DFT results

vacuum-separated ZrO2 (101) slab containing 6 cation planes and constructed from the tetragonal structure (space group P42/nmc), indexed on a 3.6 × 3.6 × 5.2 Å cell, with 2 H2O taken up on each face, doped with 2 Y for Zr and 1 O vacancy per 45 Å² cell, dopants in the second cation layer; one-shot HSE06 on r2SCAN+rVV10 orbitals and geometries (remark: the same calculation in r2SCAN+rVV10 missed its lab check; includes a lasting rearrangement of the host); segregation energy from the film's middle (negative if favorable) -0.263 eV per Y
a free-standing (111) film of 6 cation layers cut from monoclinic (P21/c) Hf0.5Zr0.5O2, Hf and Zr in alternate planes, bare, doped with 2 Y for Hf and 1 O vacancy per 49 Å² cell, dopants in the outermost cation layer; r2SCAN+rVV10 (remark: this method missed its lab check); segregation energy from the film's middle (negative if favorable) -1.035 eV per Y
6-cation-layer unsupported (101) slab of anatase TiO2 (space group I41/amd), 2×1 cell, bare, doped with 2 Y for Ti and 1 O vacancy per 39 Å² cell, dopants in the outermost cation layer; one-shot HSE06 on r2SCAN+rVV10 orbitals and geometries (remark: the same calculation in r2SCAN+rVV10 missed its lab check); segregation energy from the film's middle (negative if favorable) -0.362 eV per Y